First-principles data

CH$_3$OH* → CH$_2$OH* + H* on Ir(211) precovered with 1.8 CH$_2$CHCH$_2$/nm² (slab cell with a surface area of 1.09 nm²) was studied in optB88-vdW//rev-vdW-DF2 (remark: not checked against measurements), where its reaction energy with each species adsorbed separately equals -0.69 eV.